Within G0W0 with spin-orbit coupling, PdCl2 in C2/m is found to have a calculated VBM–CBM gap of 2.49 eV.